DFT results

| Compound | Symmetry | Method | Energy of mixing from Ba2C2Br and Ba2C2Cl in the C2/c structure [meV/atom] |
|---|---|---|---|
| Ba4C4BrCl | C2 | TM | 2.171 |